At the PBEsol level, ordered Rb0.5K0.5Al0.25Ga0.75H4 [Fmmm, orthorhombic] shows a formation energy of -0.06 eV/atom. According to PBEsol, Hf2NbTaTiC5 [Imm2, orthorhombic] has a formation energy of -0.86 eV/atom. At the SevenNet-l3i5 (machine-learned potential) level, TiFeB2 [Pmn21, orthorhombic] (remark: not the ground state) shows a formation energy of -0.64 eV/atom. At the r2SCAN level, In3NP2 [Pm, monoclinic] shows a formation energy of -0.18 eV/atom. At the PBE level, an atomically thin sheet of B2CSe [R3m, rhombohedral] (1 layer) (remark: doubtful: it includes the strain energy of another functional's geometry) shows a formation energy of 0.22 eV/atom. At the PET-MAD-S 1.6 (machine-learned potential) level, PbCdTe2 [R-3m] shows a formation energy of -0.47 eV/atom. At the r2SCAN level, YInAl6O12 [P1, triclinic] shows a formation energy of -3.09 eV/atom. According to PBE, ordered SbGaSe2Te0.5S0.5 [Pm, monoclinic] (remark: doubtful: it includes the strain energy of another functional's geometry) has a formation energy of -0.32 eV/atom.